First-principles data

Compound, Case, Method, Remark, "Core-level Co 2p3/2 binding energy (from the Fermi level, calibrated to one measured line) [eV]"
bare Co(0001), "surface Co atom (bonded to H and 9 Co, and to S of the adsorbate; 0.1 Å above the adsorbate-free surface's top heavy atom) beside reacted PhSH (split into C6H5S (on Co) and H (on Co)), coverage 1.19 per nm²", PBEsol ΔSCF on r2SCAN+rVV10 geometries, "its lab check passed, but had no case like this; its calibration, in a metal, may not carry over; other products may be lower; about the mean of a spin-split line", 778.23